Relaxed structures from a DFT study of one Sc atom on free-standing monolayer InSe with one Se vacancy in the upper face

They can include metastable forms and reference structures, such as a clean host or a free molecule. Learned potentials proposed many of the starting structures, and made any amorphous part.

A slab (In32ScSe31, net moment 1 μB), relaxed in r2SCAN+rVV10:
64
Lattice="16.0297 0 0 -8.0149 13.8821 0 0 0 19" pbc="T T F"
Se -1.998 3.58 6.567
Se -5.913 10.363 6.563
Se 5.975 10.365 6.615
Se 3.95 13.877 6.617
Se 7.991 13.87 6.607
Se 9.984 3.471 6.745
Se 7.997 6.913 6.746
Se -3.989 6.952 6.691
Se 0.02 6.952 6.73
Se -1.986 10.425 6.73
Se 2.005 10.414 6.738
Se 7.953 0.012 6.794
Se 5.96 3.443 6.79
Se 3.986 6.883 6.793
Se 3.897 0.022 6.89
Se 1.966 3.366 6.892
In 13.997 1.231 7.79
In 8.064 11.506 7.786
In 12.043 4.63 7.937
In 10.031 8.117 7.936
In 4.042 11.59 7.917
In 10.021 1.138 7.966
In -0.039 4.636 8.017
In 7.969 4.602 8.034
In -1.992 8.106 7.989
In 1.999 8.103 8.024
In 5.994 8.112 7.966
In -4.022 11.533 8.016
In 0 11.563 8.025
In 5.938 1.147 8.103
In 3.961 4.573 8.103
In 1.822 1.053 8.269
In 8.344 11.718 10.549
In 14.323 1.373 10.552
In 12.019 4.661 10.72
In 10.045 8.083 10.719
In 4.036 11.587 10.714
In 10.028 1.206 10.765
In 7.954 4.593 10.822
In -0.001 4.664 10.814
In -1.974 8.117 10.781
In 2.032 8.121 10.807
In 6.057 8.084 10.764
In -3.98 11.553 10.813
In 0.031 11.585 10.808
In 5.9 1.137 10.889
In 3.932 4.544 10.889
In 1.325 0.767 11.101
Se 10.034 3.491 12.049
Se 13.975 3.543 12.046
Se 8.04 6.947 12.048
Se -3.996 6.951 12.025
Se 10.052 10.336 12.045
Se 8.053 0.024 12.07
Se 12.214 0.024 12.051
Se 1.893 3.351 12.069
Se 0.029 6.984 12.087
Se 4.045 6.965 12.07
Se -1.955 10.418 12.086
Se 2.086 10.461 12.066
Se 6.125 10.567 12.052
Se -4.169 13.85 12.068
Se 5.981 3.456 12.164
Sc 6.73 13.142 12.437

A slab (In32ScSe31, net moment 1 μB), relaxed in r2SCAN+rVV10:
64
Lattice="16.0297 0 0 -8.0149 13.8821 0 0 0 19" pbc="T T F"
Se -0.002 0.022 6.613
Se -2.028 3.522 6.616
Se 2.026 3.522 6.614
Se -3.917 13.819 6.563
Se 3.916 13.819 6.565
Se 6.026 3.498 6.744
Se 10.001 3.497 6.744
Se -0.002 6.937 6.737
Se -2.008 10.386 6.728
Se 2.004 10.386 6.73
Se -0.001 13.857 6.689
Se 4.046 6.986 6.794
Se 8.013 6.996 6.791
Se 11.98 6.986 6.794
Se 6.084 10.494 6.892
Se 9.942 10.494 6.892
In 2.083 1.145 7.788
In 13.946 1.144 7.79
In 6.001 1.134 7.934
In 10.026 1.134 7.934
In -0.001 4.585 7.917
In 3.987 4.631 7.967
In 12.04 4.632 7.967
In 8.014 4.675 8.033
In -2 8.097 8.024
In 1.996 8.097 8.025
In -3.984 11.596 8.014
In -0.002 11.551 7.988
In 3.981 11.596 8.015
In 6.035 8.163 8.103
In 9.991 8.163 8.103
In 8.013 11.774 8.276
In 2.041 0.795 10.552
In 13.986 0.793 10.552
In 6.039 1.14 10.717
In 9.986 1.14 10.718
In -0.002 4.592 10.714
In 4.04 4.59 10.765
In 11.985 4.591 10.765
In 8.013 4.694 10.821
In -2.002 8.059 10.807
In 1.997 8.059 10.808
In -3.98 11.549 10.811
In -0.003 11.53 10.779
In 3.975 11.548 10.812
In 6.044 8.199 10.888
In 9.981 8.2 10.888
In 8.01 12.356 11.109
Se 4.093 0.005 12.043
Se 11.932 0.005 12.044
Se 14.1 3.29 12.049
Se 6.019 3.443 12.047
Se 10.007 3.443 12.048
Se -0.002 13.863 12.024
Se 1.925 3.294 12.052
Se -0.003 6.844 12.067
Se 4.006 6.893 12.07
Se 12.02 6.893 12.07
Se -1.986 10.363 12.086
Se 1.981 10.363 12.086
Se -6.066 10.565 12.063
Se 6.06 10.563 12.065
Se 8.013 6.971 12.163
Sc 0 1.481 12.437

A slab (In32ScSe31, net moment 1 μB), relaxed in r2SCAN+rVV10:
64
Lattice="16.0297 0 0 -8.0149 13.8821 0 0 0 19" pbc="T T F"
Sc 6.048 12.742 6.225
Se 2.021 3.527 7.068
Se 13.985 3.505 7.141
Se -3.948 13.843 7.104
Se 6.025 3.491 7.203
Se 10.018 3.489 7.222
Se -0.004 6.942 7.205
Se 4.03 6.98 7.231
Se -2.014 10.412 7.237
Se 0.032 13.864 7.21
Se -0.001 0.137 7.256
Se 8.018 6.997 7.253
Se 11.97 6.988 7.266
Se 2.04 10.417 7.269
Se -6.064 10.503 7.335
Se 3.959 13.867 7.263
Se 6.04 10.473 7.496
In 6.003 1.145 8.436
In 0.006 4.589 8.422
In 3.977 4.625 8.454
In 8.011 4.658 8.495
In 12.042 4.655 8.505
In -2.002 8.095 8.505
In 1.986 8.076 8.515
In -0.012 11.549 8.515
In 9.898 1.244 8.566
In 2.299 1.335 8.578
In 6.011 7.956 8.647
In 10.002 8.171 8.587
In -3.984 11.621 8.553
In 13.973 1.338 8.737
In 3.895 11.582 8.744
In 8.135 11.745 8.819
In 6.013 1.146 11.226
In -0.009 4.434 11.218
In 3.948 4.529 11.254
In 12.064 4.55 11.298
In 8.008 4.677 11.282
In -2 8.023 11.286
In 1.968 8.002 11.299
In -0.019 11.513 11.304
In 1.963 0.754 11.372
In 10.01 1.142 11.353
In 6.01 8.183 11.436
In 9.977 8.222 11.377
In -4.002 11.568 11.361
In 3.971 11.542 11.544
In 8.083 12.446 11.531
In 14.111 0.7 11.566
Se 1.975 3.249 12.47
Se 14.046 3.263 12.509
Se 6.013 3.461 12.502
Se -0.021 6.766 12.507
Se 3.986 6.865 12.548
Se 11.999 6.91 12.538
Se -0.029 13.85 12.525
Se 9.997 3.483 12.55
Se 8.015 6.955 12.619
Se -1.998 10.325 12.571
Se 1.926 10.292 12.618
Se 6.114 10.527 12.579
Se -6.102 10.573 12.579
Se -3.843 13.86 12.647
Se 3.819 13.847 12.775

A slab (In32ScSe31, net moment 1 μB), relaxed in r2SCAN+rVV10:
64
Lattice="16.0297 0 0 -8.0149 13.8821 0 0 0 19" pbc="T T F"
Se -7.956 13.837 6.122
Se -2.032 3.646 6.201
Se 3.845 13.816 6.206
Se 6.01 10.41 6.345
Se 7.975 0.009 6.395
Se 1.993 3.457 6.358
Se 5.974 3.471 6.409
Se 9.963 3.496 6.372
Se 4.006 6.932 6.443
Se 0.003 6.958 6.364
Se 7.991 6.959 6.406
Se 11.992 6.966 6.389
Se -6.015 10.42 6.38
Se -2.006 10.411 6.38
Se 1.988 10.396 6.362
Se -4.025 13.875 6.389
Sc 13.983 1.183 6.916
In 1.925 1.123 7.641
In 9.999 1.178 7.629
In 0.001 4.633 7.607
In 11.988 4.629 7.625
In -2.01 8.099 7.649
In -0.005 11.567 7.65
In 4.005 11.556 7.6
In 7.998 11.63 7.633
In 5.968 1.15 7.678
In 3.962 4.602 7.691
In 7.963 4.649 7.675
In 1.985 8.106 7.668
In 6.003 8.136 7.686
In 9.998 8.129 7.67
In -4.012 11.565 7.671
In 13.911 1.263 9.832
In 1.653 0.747 10.427
In 9.975 1.198 10.417
In -0.015 4.576 10.395
In 11.952 4.654 10.412
In -1.986 8.076 10.437
In 2.008 8.099 10.449
In 0.033 11.562 10.438
In 4.059 11.608 10.386
In 8.211 12.017 10.425
In 5.947 1.144 10.462
In 3.915 4.534 10.484
In 7.93 4.665 10.464
In 9.995 8.143 10.454
In 6.041 8.209 10.479
In -3.962 11.541 10.463
Se 12.116 0.094 11.561
Se 1.861 3.208 11.626
Se 13.975 3.38 11.578
Se 6.17 10.648 11.626
Se 8.006 -0.001 11.711
Se 9.964 3.499 11.704
Se 0.015 6.88 11.7
Se 4.017 6.93 11.692
Se -4.014 6.953 11.713
Se 7.997 6.978 11.749
Se -1.946 10.38 11.727
Se 2.076 10.437 11.697
Se -6.016 10.456 11.704
Se -4.077 13.862 11.697
Se 5.96 3.458 11.754
In 14.893 0.68 12.878

A slab (In32ScSe31, net moment 1 μB), relaxed in r2SCAN+rVV10:
64
Lattice="16.0297 0 0 -8.0149 13.8821 0 0 0 19" pbc="T T F"
Sc 5.839 12.626 6.303
Se 11.821 0.133 6.922
Se 6.019 10.166 6.902
Se 5.961 3.442 7.248
Se -1.986 3.53 7.156
Se 9.998 3.483 7.239
Se 0.032 6.945 7.242
Se 8.015 6.919 7.239
Se -3.975 6.958 7.204
Se -5.949 10.397 7.151
Se -1.986 10.44 7.243
Se 7.954 0.024 7.262
Se 1.944 3.4 7.314
Se 3.995 6.879 7.26
Se 2.075 10.455 7.262
Se 7.824 13.769 7.336
Se -4.1 13.868 7.313
In 7.969 4.603 8.512
In 12.049 4.648 8.471
In -1.973 8.117 8.503
In 2.018 8.113 8.517
In 10.051 8.113 8.469
In 0.019 11.576 8.518
In 4.095 11.617 8.516
In 5.934 1.148 8.569
In 9.904 1.21 8.559
In -0.038 4.639 8.571
In 3.961 4.568 8.568
In 5.999 7.979 8.554
In 8.024 11.257 8.646
In -4.021 11.532 8.571
In 1.979 1.144 8.714
In 13.776 1.32 8.653
In 7.956 4.595 11.294
In 12.046 4.651 11.258
In -1.955 8.128 11.293
In 2.059 8.146 11.296
In 10.051 8.107 11.256
In 6.062 8.193 11.35
In 0.066 11.596 11.297
In 4.178 11.667 11.325
In 1.296 0.75 11.41
In 5.888 1.133 11.361
In 10.121 1.158 11.355
In 3.924 4.539 11.361
In -0.003 4.658 11.376
In -3.987 11.553 11.375
In 14.432 1.324 11.47
In 8.362 11.834 11.461
Se 3.811 0.01 12.532
Se 8.031 0.033 12.543
Se 12.227 0.101 12.542
Se 1.915 3.302 12.531
Se 10.023 3.502 12.529
Se 4.044 6.945 12.541
Se 8.041 6.933 12.525
Se -3.977 6.959 12.52
Se 2.137 10.491 12.524
Se 6.201 10.542 12.542
Se 5.979 3.455 12.619
Se 0.064 7.014 12.583
Se -1.911 10.434 12.583
Se -2.05 3.649 12.697
Se -5.882 10.282 12.696

A slab (In32ScSe31, net moment 1 μB), relaxed in r2SCAN+rVV10:
64
Lattice="16.0297 0 0 -8.0149 13.8821 0 0 0 19" pbc="T T F"
Se 3.869 13.813 6.598
Se 0.158 0.16 6.714
Se 2.056 3.62 6.673
Se 9.99 3.536 6.806
Se 1.889 10.307 6.801
Se -2.049 10.366 6.837
Se -0.004 13.839 6.821
Se -3.929 13.874 6.79
Se 13.986 3.344 6.933
Se 6.032 3.536 6.869
Se -0.051 6.895 6.901
Se 4.023 7.043 6.901
Se 11.954 6.954 6.931
Se 7.984 7.057 6.907
Se -5.967 10.462 6.906
Se 6.071 10.676 7.755
In 13.973 0.899 8.044
In 10.03 1.183 7.992
In 6.039 1.181 8.083
In 2.16 1.354 8.059
In 0.019 4.528 8.081
In 12.012 4.601 8.135
In 3.989 4.673 8.112
In 8.03 4.702 8.142
In -0.074 11.528 8.107
In 3.62 11.706 8.142
In -2.04 8.082 8.167
In 1.95 8.053 8.184
In 9.987 8.175 8.232
In -3.944 11.622 8.179
In 6.001 8.032 8.327
In 8.497 11.981 8.333
Sc 6.024 12.145 10.098
In 10.14 1.118 10.776
In 2.272 0.992 10.862
In 6.19 1.176 10.856
In 0.049 4.465 10.865
In 3.961 4.52 10.911
In 12.002 4.586 10.914
In 8.063 4.678 10.937
In -2.067 8.032 10.947
In -0.163 11.49 10.908
In 14.39 0.993 11
In 1.896 7.938 10.985
In 9.921 8.248 11.023
In 3.366 11.333 10.992
In -4.004 11.6 10.987
In 5.9 7.947 11.075
In 8.603 12.707 11.224
Se 5.672 10.394 11.987
Se 4.092 13.701 11.997
Se 14.045 3.331 12.126
Se 6.057 3.479 12.148
Se 0.161 13.828 12.096
Se 4.324 0.023 12.242
Se 2.002 3.286 12.19
Se 10.029 3.379 12.164
Se -0.105 6.748 12.19
Se 11.935 6.913 12.194
Se 3.877 6.787 12.296
Se 8.007 6.954 12.317
Se -2.084 10.326 12.256
Se -6.061 10.582 12.277
Se 1.618 10.18 12.402

A slab (In32ScSe31, net moment 1 μB), relaxed in r2SCAN+rVV10:
64
Lattice="16.0297 0 0 -8.0149 13.8821 0 0 0 19" pbc="T T F"
Se 7.974 13.86 6.506
Se 1.896 10.351 6.615
Se 12.044 0.029 6.731
Se 1.951 3.546 6.728
Se 3.975 6.918 6.746
Se 6.045 10.419 6.731
Se -3.971 13.802 6.729
Se -0.037 13.867 6.745
Se 5.992 3.461 6.803
Se 10 3.489 6.8
Se -0.072 6.905 6.794
Se 8.019 6.919 6.801
Se -2.074 10.371 6.795
Se 13.996 3.316 6.949
Se 11.968 6.912 6.924
Se 9.868 10.465 6.949
In 1.915 1.108 7.744
In 3.943 11.534 7.79
In 5.978 1.128 8.041
In 10.026 1.122 7.965
In 3.965 4.615 8.041
In 1.964 8.094 7.981
In 5.982 8.125 7.966
In -0.025 11.538 7.981
In 12.018 4.55 8.127
In -0.062 4.597 8.083
In 7.994 4.617 8.09
In -2.027 8.086 8.109
In 9.947 8.136 8.128
In -4.068 11.532 8.085
In 14.154 0.944 8.289
In 7.893 11.788 8.289
In 1.691 0.976 10.55
In 3.772 11.434 10.58
In 9.994 1.164 10.741
In 6.003 8.074 10.741
Sc 6.486 12.997 10.704
In 5.929 1.129 10.827
In 3.94 4.571 10.828
In 2.01 8.12 10.774
In 0.02 11.564 10.774
In 7.975 4.606 10.885
In 11.978 4.59 10.908
In -0.003 4.74 10.87
In -2.002 8.101 10.892
In 9.961 8.083 10.91
In -3.915 11.512 10.872
Se 6.023 10.545 11.781
Se 4.129 13.829 11.781
Se 3.803 0.005 11.998
In 14.743 1.554 12.001
Se 1.903 3.293 11.997
In 8.715 11.999 12.022
Se 5.945 3.433 12.124
Se 3.99 6.934 12.058
Se 11.994 6.927 12.131
Se 1.996 10.409 12.122
Se -0.015 13.873 12.058
Se 9.978 3.403 12.16
Se 7.935 6.942 12.161
Se 0.064 7.028 12.153
Se -1.898 10.426 12.153
Se -1.993 3.958 12.489
Se -5.585 10.181 12.494

A slab (In32ScSe31, net moment 1 μB), relaxed in r2SCAN+rVV10:
64
Lattice="16.0297 0 0 -8.0149 13.8821 0 0 0 19" pbc="T T F"
Se -2.038 3.558 6.631
Se 2.081 3.66 6.593
Se 4.124 0.014 6.713
Se 0.159 0.221 6.675
Se 10.015 3.519 6.787
Se 6.062 3.552 6.838
Se -0.033 6.968 6.845
Se 1.904 10.327 6.778
Se -2.058 10.401 6.784
Se 0.049 13.847 6.782
Se 4.002 13.794 6.774
Se 11.916 7.018 6.898
Se 4.038 7.072 6.894
Se 7.972 7.072 6.917
Se -6.048 10.534 6.913
In 14.072 1.233 7.935
Se 6.081 10.645 7.931
In 6.073 1.185 8.029
In 10.057 1.182 8.008
In 2.206 1.392 7.97
In 0.012 4.575 7.957
In 12.051 4.643 8.053
In 4.003 4.682 8.065
In 8.062 4.704 8.123
In -2.05 8.118 8.11
In -0.079 11.541 8.072
In -3.97 11.651 8.116
In 1.958 8.073 8.173
In 9.963 8.237 8.223
In 3.611 11.634 8.217
In 5.997 7.973 8.391
In 8.457 12.102 8.391
Sc 6.053 11.881 10.367
In 14.298 0.931 10.758
In 2.265 1.021 10.763
In 10.126 1.079 10.782
In 6.191 1.167 10.805
In 0.017 4.419 10.751
In 12.063 4.528 10.843
In 3.962 4.507 10.859
In 8.098 4.662 10.919
In -2.084 8.032 10.887
In -0.199 11.481 10.876
In -4.034 11.605 10.919
In 1.877 7.91 10.973
In 9.921 8.253 11.013
In 3.309 11.284 11.04
In 5.892 7.88 11.145
In 8.561 12.8 11.268
Se 14.077 3.215 12.045
Se 4.1 13.65 11.98
Se 1.984 3.296 12.104
Se 10.077 3.364 12.127
Se 6.064 3.47 12.097
Se -0.144 6.693 12.105
Se 11.944 6.868 12.122
Se 0.133 13.81 12.089
Se 4.293 0.037 12.164
Se 5.553 10.246 12.228
Se -2.127 10.321 12.205
Se -6.062 10.6 12.242
Se 3.833 6.728 12.3
Se 8.04 6.918 12.329
Se 1.532 10.139 12.407

A slab (In32ScSe31, net moment 1 μB), relaxed in r2SCAN+rVV10:
64
Lattice="16.0297 0 0 -8.0149 13.8821 0 0 0 19" pbc="T T F"
Se 1.983 3.54 6.727
Se -5.947 10.339 6.652
Se 5.939 10.391 6.721
Se -3.916 13.863 6.657
Se 6.012 3.481 6.822
Se 8.005 6.933 6.82
Se 3.976 6.957 6.777
Se -2.002 10.41 6.823
Se 1.999 10.433 6.85
Se 8.077 0.019 6.866
Se 12.107 0.017 6.946
Se 10.051 3.451 6.912
Se -0.022 6.931 6.852
Se 12.038 6.875 6.867
Se 14.054 3.384 6.951
Se -7.903 13.814 6.977
In 2.206 1.232 8.037
In 5.976 8.115 8.048
In 8.05 11.346 8.035
In -4.053 11.592 8.004
In 6.002 1.144 8.057
In 0.024 4.613 8.132
In 3.974 4.648 8.051
In 8.008 4.631 8.107
In -2.012 8.106 8.11
In 1.993 8.103 8.094
In 10.024 8.111 8.055
In -0.012 11.571 8.109
In 4.031 11.552 8.127
In 10.075 1.137 8.168
In 12.067 4.586 8.17
In 14.189 1.057 8.321
In 5.872 1.179 10.842
In 2.003 1.41 10.817
In 3.981 4.693 10.84
In 5.941 8.09 10.837
In 9.93 8.209 10.84
In 7.798 11.446 10.814
In -4.156 11.653 10.804
In 7.988 4.643 10.885
In 0.002 4.667 10.931
In 1.958 8.125 10.88
In -2.054 8.167 10.889
In 3.976 11.547 10.926
In -0.084 11.579 10.888
In 15.515 0.298 11.002
In 9.837 1.119 10.978
Sc 13.04 1.73 11.029
In 11.963 4.806 10.98
Se 3.871 0.056 12.134
Se 5.966 3.492 12.121
Se 7.974 6.97 12.119
Se -2.145 10.494 12.117
Se 9.901 10.501 12.133
Se 7.842 0.008 12.191
Se 10 3.481 12.205
Se 2.035 3.618 12.242
Se -0.056 7.011 12.169
Se 3.959 6.97 12.155
Se 11.928 7.09 12.191
Se 5.9 10.313 12.238
Se 1.917 10.428 12.167
Se -2.044 3.697 12.349
Se 3.797 13.805 12.343

A slab (In32ScSe31, net moment 1 μB), relaxed in r2SCAN+rVV10:
64
Lattice="16.0297 0 0 -8.0149 13.8821 0 0 0 19" pbc="T T F"
Se 0.1 0.098 6.413
Se 2.054 3.592 6.395
Se -3.891 13.858 6.441
Se -2.015 3.533 6.477
Se 6.052 3.506 6.573
Se 10.03 3.486 6.619
Se -4.032 6.981 6.617
Se 0.006 6.973 6.562
Se 4.06 7.008 6.638
Se 8.017 6.989 6.65
Se -1.989 10.414 6.57
Se 2.033 10.418 6.619
Se -6.022 10.47 6.619
Se 0.073 13.881 6.596
Se 4.06 13.864 6.595
Se 6.078 10.504 6.735
In 14.148 1.213 7.749
In 2.147 1.265 7.693
In 6.037 1.162 7.797
In 10.094 1.155 7.843
In 0.033 4.615 7.75
In 4.006 4.637 7.814
In -3.982 11.615 7.841
In 12.061 4.648 7.85
In 8.027 4.656 7.888
In -1.994 8.113 7.857
In 1.999 8.096 7.872
In 6.042 8.171 7.928
In 10.02 8.174 7.907
In 0.001 11.561 7.857
In 4.01 11.591 7.916
In 8.102 11.79 7.935
In 1.993 0.948 10.484
In 14.242 0.898 10.538
In -0.015 4.495 10.542
In 6.032 1.159 10.58
In 10.005 1.173 10.636
In 3.951 4.515 10.602
In 12.048 4.587 10.636
In -2.024 8.057 10.642
In -0.077 11.528 10.642
In -4.015 11.571 10.639
In 8.332 12.477 10.645
In 8.017 4.648 10.676
In 1.933 7.99 10.654
In 5.983 8.023 10.713
In 9.974 8.204 10.689
In 3.784 11.416 10.699
Se 1.95 3.276 11.811
Se 14.042 3.276 11.814
Se 4.071 0.018 11.876
Se 6.005 3.455 11.894
Se 10.032 3.46 11.938
Se -0.057 6.786 11.884
Se 3.952 6.831 11.914
Se 11.985 6.925 11.904
Se -2.049 10.365 11.935
Se 9.922 10.564 11.879
Se 0.006 13.868 11.886
Se 8.019 6.957 11.99
Se 1.828 10.279 11.984
Se 5.736 10.299 12.158
Se 3.817 13.699 12.16
Sc 6.148 12.738 12.605

A slab (In32ScSe31, net moment 1 μB), relaxed in r2SCAN+rVV10:
64
Lattice="16.0297 0 0 -8.0149 13.8821 0 0 0 19" pbc="T T F"
Se 7.954 13.876 5.931
Se 13.965 3.511 6.026
Se -2.035 10.395 6.022
Se 3.928 13.876 6.025
Se 3.937 0.034 6.089
Se 7.968 -0.001 6.078
Se 1.949 3.428 6.114
Se 5.968 3.495 6.092
Se 9.957 3.484 6.094
Se -0.048 6.936 6.066
Se 3.956 6.924 6.115
Se 7.961 6.956 6.107
Se 11.956 6.963 6.099
Se 1.939 10.395 6.058
Se 5.986 10.436 6.089
Se 9.892 10.47 6.098
In -4.057 11.557 7.245
In 5.958 1.164 7.32
In 9.986 1.155 7.343
In 14.001 1.151 7.251
In -0.059 4.619 7.335
In 11.982 4.63 7.347
In -2.043 8.103 7.339
In 5.95 8.143 7.345
In 9.959 8.17 7.33
In -0.057 11.557 7.332
In 3.955 11.566 7.299
In 1.854 1.088 7.395
In 3.937 4.6 7.376
In 7.966 4.646 7.378
In 1.942 8.094 7.354
In 7.915 11.697 7.527
In -3.972 11.579 10.018
In 14.212 0.931 10.075
In 6.078 1.229 10.101
In 10.028 1.164 10.131
In -0.058 4.575 10.119
In 12.011 4.576 10.134
In -2.036 8.083 10.129
In 1.948 8.072 10.141
In 5.971 8.099 10.134
In 9.954 8.087 10.122
In -0.044 11.552 10.125
In 3.917 11.598 10.087
In 1.517 0.859 10.221
In 3.922 4.542 10.16
In 7.981 4.652 10.167
Sc 7.86 12.046 10.474
Se 9.892 10.582 11.242
Se 3.984 0.033 11.269
Se 1.899 3.291 11.348
Se 14.008 3.312 11.333
Se 5.983 10.489 11.341
Se 12.038 0.003 11.386
Se 9.984 3.472 11.424
Se -0.053 6.894 11.413
Se 3.958 6.906 11.403
Se 11.974 6.937 11.397
Se -2.061 10.406 11.41
Se 1.956 10.398 11.407
Se -0.008 13.873 11.403
Se 5.981 3.481 11.452
Se 7.973 6.976 11.453
In -6.132 13.105 13.069

A slab (In32ScSe31, net moment 1 μB), relaxed in r2SCAN+rVV10:
64
Lattice="16.0297 0 0 -8.0149 13.8821 0 0 0 19" pbc="T T F"
Se 2.037 3.693 6.606
Se 4.072 0.012 6.682
Se 0.081 0.336 6.74
Se -2.042 3.592 6.724
Se 11.964 6.997 6.832
Se -1.937 10.416 6.799
Se -6.023 10.482 6.849
Se 0.054 13.852 6.845
Se 10.028 3.44 6.855
Se 6.009 3.495 6.857
Se 7.949 6.944 6.896
Se 0.016 7.015 6.893
Se 4.032 7.051 6.902
Se 4.041 13.765 6.87
Se 2.124 10.426 6.978
In 13.986 1.29 8.046
In 2.219 1.445 7.997
In 0.013 4.631 8.028
In -3.944 11.613 8.016
In 6.023 1.132 8.051
In 10.069 1.119 8.126
In 8.033 4.602 8.134
In 3.974 4.677 8.079
In 12.017 4.671 8.094
In -2.042 8.128 8.107
In 9.961 8.151 8.109
Se 6.304 10.466 8.055
In 2.013 8.115 8.234
In 0.028 11.554 8.152
In 8.508 12.183 8.299
In 6.005 7.843 8.421
In 3.927 11.667 8.458
Sc 7.517 10.524 10.566
In 2.068 1.134 10.789
In 5.995 1.099 10.833
In -0.041 4.521 10.827
In -4.1 11.577 10.804
In 9.981 1.107 10.92
In 13.807 1.087 10.854
In 3.89 4.525 10.874
In 7.985 4.577 10.921
In 11.993 4.579 10.882
In 9.944 7.983 10.905
In -2.084 8.081 10.886
In -0.103 11.51 10.946
In 1.931 8.042 11.023
In 7.992 13.253 11.068
In 5.833 7.791 11.214
In 3.81 11.566 11.222
Se 9.784 10.434 11.918
Se 5.945 3.411 12.116
Se 13.991 3.397 12.142
Se -0.124 6.834 12.138
Se -3.986 13.846 12.14
Se 1.92 3.384 12.173
Se 9.996 3.429 12.174
Se 11.96 6.902 12.173
Se -2.158 10.382 12.167
Se -0.048 13.845 12.173
Se 8.024 6.82 12.332
Se 11.909 0.048 12.379
Se 3.793 6.719 12.376
Se 5.763 10.195 12.394
Se 1.791 10.322 12.364

A slab (In32ScSe31, net moment 1 μB), relaxed in r2SCAN+rVV10:
64
Lattice="16.0297 0 0 -8.0149 13.8821 0 0 0 19" pbc="T T F"
Sc 6.247 12.497 6.324
Se 5.539 10.051 6.5
Se 0.016 0.369 6.671
Se -2.042 3.654 6.909
Se 10.022 3.451 7.028
Se -0.059 6.963 7.032
Se 1.858 10.384 7.017
Se 4.094 13.746 7.033
Se 5.982 3.44 7.063
Se 3.951 6.841 7.111
Se 8.031 6.928 7.07
Se 11.935 7.054 7.096
Se -2.127 10.452 7.112
Se -0.015 13.875 7.063
Se 1.976 3.433 7.151
Se -4.054 13.868 7.166
Se 9.786 10.559 7.252
In 9.954 1.18 8.344
In 14.077 1.405 8.312
In 7.989 4.595 8.319
In -0.04 4.667 8.339
In 12.007 4.699 8.288
In 1.94 8.071 8.318
In 5.981 8.07 8.263
In 3.947 11.305 8.302
In 5.987 1.15 8.382
In 3.985 4.554 8.408
In -2.036 8.13 8.358
In 9.942 8.199 8.411
In -0.085 11.558 8.357
In 1.944 1.121 8.485
In -4.122 11.569 8.475
In 7.75 11.774 8.639
In 10.148 1.125 11.132
In 14.488 1.217 11.137
In 0.014 4.649 11.14
In 7.999 4.583 11.106
In 12.062 4.621 11.07
In -1.959 8.11 11.148
In 2.031 8.117 11.1
In 6.091 8.196 11.084
In 4.186 11.528 11.082
In 0.063 11.567 11.133
In 5.963 1.131 11.175
In 3.982 4.526 11.181
In 10.048 8.125 11.193
In 1.452 0.818 11.285
In -3.976 11.535 11.269
In 8.417 11.829 11.4
Se 12.289 0.018 12.196
Se 10.054 3.455 12.34
Se 4.07 6.954 12.295
Se 3.896 0.023 12.391
Se 8.087 0.012 12.366
Se 1.938 3.344 12.361
Se 6.031 3.443 12.449
Se -2.003 3.521 12.411
Se -3.965 6.91 12.383
Se 8.009 6.911 12.358
Se 0.058 6.967 12.414
Se 2.127 10.448 12.351
Se 6.204 10.498 12.387
Se -1.898 10.409 12.455
Se -5.84 10.293 12.676
